DFT results

H_i in amorphous InGaZnO4 generated with a cooling rate of 3 K/ps, number of atoms: 168, sample index: 3; r²SCAN + transition-state theory (remark: a learned potential made the glass; not checked against measurements); D(H⁺)/D(D⁺) at 100 °C: 2.4; D(H⁺)/D(D⁺) at 200 °C: 1.9; D(H⁺)/D(D⁺) at 300 °C: 1.6; D(H⁺)/D(D⁺) at 400 °C: 1.5
SiOCH model surface of methylated a-SiO2 (2.8 Si-CH3/nm², 1.4 OH/nm²), reaction O-H* + SiH(NMe2)3 → O-SiH(NMe2)2* + HNMe2 (SiH(NMe2)3 = tris(dimethylamino)silane), 1.45 nm² supercell; optB88-vdW//r²SCAN+rVV10 (remark: not checked against measurements; one patch of a glass that a learned potential made; the gaseous product is hardly bound there; the slab may have a lower form); E(adsorbed products) − E(separated reactants): -0.82 eV